With HSE, we obtain for CdCu4O5 (I4/mmm) a calculated energy gap of 0.0 eV.
With revPBE0, we obtain for Al2Te3 (aluminum telluride) (I41md, tetragonal) (+3.6% uniaxial strain parallel to [110]) a calculated energy gap of 3.1 eV. Experiment gives unstrained Al2Te3 (phase not stated) a band gap of 2.5 eV.
With HSE, we obtain for Cu2YMnSe4 (I-42m, tetragonal) a calculated energy gap of 0.0 eV.
With DD-r2SCANH, we obtain for C2N4O4S3 (C2/c) a calculated energy gap of 3.8 eV.
With HSE06+D3(BJ), we obtain for Zr2TiPtSe8 (P2/m) (at 3 GPa) a calculated energy gap of 0.0 eV.
Calculations on In4Al3P2As5 (R3m) with HSE yield a calculated energy gap of 1.3 eV.
With PBEsol+SOC, we obtain for La2NiAlO6 (R-3, rhombohedral) a calculated energy gap of 0.0 eV.
Calculations on Sc2Ge2Se7 (C2/m, monoclinic) with r²SCAN yield a calculated energy gap of 0.0 eV.
With HSE06+D3, we obtain for CaBaP2Te3Se3 (P1, triclinic) a calculated energy gap of 2.0 eV.
Calculations on Cu2Au3Ge (Cmmm, orthorhombic) with GGA-PBEsol yield a calculated energy gap of 0.0 eV.
Calculations on MgAg2SiTeSe3 (Cm, monoclinic) (Cm-ordered, unlike-pair fraction 67%) with PBEsol0 yield a calculated energy gap of 2.1 eV.
Calculations on BaLa2O4 (Cmcm, orthorhombic) (-0.75% uniaxial strain parallel to [100]) with GW (G₀W₀@r2SCAN) yield a calculated energy gap of 3.9 eV.